Formula, Space group, Case, Theory, Mean atomic volume [A^3/atom]
FeSe2Zn, P-4m2, uniaxial strain ∥ [001]: -2%, rev-vdW-DF2, 20.9